Simulation summary

1. La2Au3InAl4 (space group P-4m2): r²SCAN formation enthalpy -0.8 eV atom⁻¹
2. FrNpSe2 (space group P63/mmc): r2SCAN+rVV10 shifted to the HSE06 gap n(E ⊥ c) at 589 nm 2.73, refractive index along the c axis at 589 nm 2.45
3. Ag3AlSe3 (space group P21/c): r2SCAN+rVV10 shifted to the HSE06 gap RI (long-wavelength limit) 2.74, ion-clamped dielectric constant 7.50, refractive index at a wavelength of 589 nm 3.13, long-wavelength birefringence 0.184, Δn at 589 nm 0.227, direct-transition absorption onset at α = 1 × 10⁴ cm⁻¹ 2.08 eV
4. NiGa4Al (space group I4/mcm): r²SCAN compression modulus 98 GPa